Computed values

| Crystal | Space group | System | Theory | Al–Al bond length (most elongated bond, 0% compressive strain) [angstrom] | Al–Al bond length (most elongated bond, 0.8% compressive strain) [angstrom] | Al–Al bond length (most elongated bond, 2% compressive strain) [angstrom] | Al–Al bond length (most elongated bond, 4% compressive strain) [angstrom] | Al–Al bond length (most elongated bond, 6% compressive strain) [angstrom] | Al–Al bond length (most elongated bond, 8% compressive strain) [angstrom] |
|---|---|---|---|---|---|---|---|---|---|
| Al | Fm-3m | in compression along [110], other stresses relaxed | r2SCAN | 2.820 | 2.825 | 2.833 | 2.848 | 2.863 | 2.878 |